We ran transition-state theory on rev-vdW-DF2//r2SCAN+rVV10 on the reaction O-H* + HfCl4 → O-HfCl3* + HCl at a full inhibitor layer of trimethoxy(propyl)silane (bound by Si(nPr)(OMe)3 + H* → SiC5H13O2* + CH4O; 2.8 per nm²) on amorphous SiO<sub>2</sub> with 4.1×10¹⁴ OH/cm² (1.45 nm² cell, gas at 10 Pa) (remark: not checked against measurements; an unconfirmed saddle; one patch of a glass that a learned potential made; the slab has a lower form; with estimated vibrations) and found that its k<sub>B</sub> T² d ln k/dT for the reaction from the adsorbed state at 250 °C is 1.22 eV, its log10 of the forward rate constant from the adsorbed state (s⁻¹) at 250 °C is 1.4, its log10 of the reverse rate constant in s⁻¹ at 250 °C is 9.8 and its log10 of the probability of reaction per gas-surface collision at 250 °C is -10.1.